compound; space group; case; functional; result
ordered CdS0.25Se0.75; No. 156; -; PET-OMat-S (machine-learned potential); V/N 28.9 Å3/atom
CdPb3SSe3; No. 160; +1% biaxial strain in the (0001) plane; DFT (PBEsol); average electron effective mass 0.12 m0